| formula | symmetry | functional | result |
|---|---|---|---|
| MgHfCu2 | P4/mmm | r2SCAN meta-GGA | nearest neighbours (Hf–Cu) 2.74 Å; nearest neighbours (Mg–Cu) 2.79 Å |
| CuScOS | R-3m | r2SCAN meta-GGA | shear modulus 58.4 GPa; Young's modulus 153 GPa; Poisson ratio 0.31; density 4.78 g/cm³; hydrostatic bulk modulus 133 GPa; universal anisotropy index 0.24 |
| C<sub>16</sub>H<sub>14</sub>Cl<sub>2</sub>N<sub>4</sub>OZn | P-1, No. 2 | r2SCAN+rVV10 | energy above hull 321 meV/atom; cohesive energy 4.87 eV/atom; density 1.69 g/cm³ |
| PbAlPuO6 | P-31c | r2SCAN shifted to the HSE06 gap | computed onset above band gap 0.14 eV; onset of direct absorption at 10 per μm 2.41 eV; direct absorption at 589 nm 0.00 per μm; efficiency of an ideal solar cell 0.5 μm thick by direct absorption 15.9 % |
| Ga<sub>2</sub>ZnAu<sub>2</sub>La | P-3m1, No. 164 | r2SCAN meta-GGA | nearest neighbours (Au–Ga) 2.56 Å; nearest neighbours (Au–Zn) 2.82 Å; nearest neighbours (La–Ga) 3.23 Å |
| URbI<sub>4</sub> | C2/m, No. 12 | r2SCAN+rVV10 | electron mass within layers 1.1 m_e; electron density of states mass 2.2 m_e; effective density of conduction states at 300 K 8.3e+19 per cm³; distance to the next conduction band of its spin 0.50 eV; hole mass 11 m_e; hole mass within layers 7.1 m_e |
| In<sub>2</sub>BaP<sub>2</sub> | P2<sub>1</sub>/m, No. 11 | r2SCAN+rVV10 shifted to the HSE06 gap | computed onset above band gap 0.54 eV; onset of direct absorption at 10 per μm 2.23 eV; direct absorption at 589 nm 7.8 per μm; efficiency of an ideal solar cell 0.5 μm thick by direct absorption 20.5 % |
| In<sub>3</sub>Zn<sub>4</sub>MgCa<sub>2</sub> | P-4m2, No. 115 | r2SCAN meta-GGA | states at the Fermi level per eV per atom of its element (Ca 3d) 0.45; states at the Fermi level per eV per atom of its element (Zn 3d) 0.010; states at the Fermi level per eV per atom of its element (In 5s) 0.029; states at the Fermi level per eV per atom of its element (In 5p) 0.65 |
| AlK<sub>6</sub>P<sub>3</sub> | P2<sub>1</sub>/m, No. 11 | r2SCAN+rVV10 shifted to the HSE06 gap | refractive index at long wavelengths 2.36; electronic permittivity 5.57; refractive index at 589 nm 2.82; birefringence at long wavelengths 0.262; birefringence at 589 nm 0.609; onset of direct absorption at 1 per μm 1.82 eV |
| VCeNa<sub>2</sub>O<sub>4</sub> | P2/m, No. 10 | HSE06 hybrid DFT | computed band gap 1.82 eV |
| CuPdBaP<sub>2</sub> | I-4m2, No. 119 | r2SCAN meta-GGA | quadrupole coupling size (Cu) 6.32 MHz; highest NQR line (Cu) 3.16 MHz; field gradient Vzz (P) 8.13 ×10²¹ V/m²; field gradient's asymmetry (P) 0.06 |
| BaGe<sub>3</sub>Se<sub>4</sub> | Pm, No. 6 | HSE06 hybrid DFT | computed least direct gap 1.02 eV; computed band gap with spin-orbit coupling 0.99 eV |